First-principles data

LiIrSn4(101) surface (I4/mcm), outermost layer Sn, subsurface Li by r²SCAN → E_vac − EF 4.0 eV
Sc3PdPt2In3(11-20) surface (P-62m), outermost layer In, subsurface 2 Sc by r²SCAN → E_vac − EF 3.7 eV
Zr3RuO(021) surface (Cmcm), outermost layer half a layer of Zr, subsurface O by r²SCAN → E_vac − EF 3.6 eV
Sc2CuAl(001) surface (P4/mmm), outermost layer Al, subsurface Sc by r²SCAN → E_vac − EF 3.9 eV
SnSbSe3(101) surface (P21/m), outermost layer SnSe, subsurface Se by r²SCAN+rVV10 → E_vac − EF 4.8 eV
Tb3MnB7(100) surface (Cmcm), outermost layer Tb3MnB7, subsurface Tb3MnB7 by r²SCAN → E_vac − EF 3.6 eV
alpha-PdSn2(001) surface, outermost layer 2 Sn, subsurface Pd by r²SCAN → E_vac − EF 4.2 eV
Sc4InAl3(010) surface (Pmma), outermost layer InAl, subsurface 2 Sc by r²SCAN → E_vac − EF 4.2 eV